Simulation summary

Crystal	Symmetry	Functional	Formation energy [eV per atom]
tetragonal Al2CuTa	P4/mmm, tetragonal	LDA	-0.27
tetragonal Hf2Rh3Y	P4/mmm, tetragonal	GGA-PBEsol	-0.84